Calculated properties

- TaMo$_{4}$Si$_{3}$ [No. 15], neutral molybdenum vacancy, 32-atom cell, from the pure elements: HSE06 (remark: doubtful: it includes the strain energy of another functional's geometry) formation energy 2.47 eV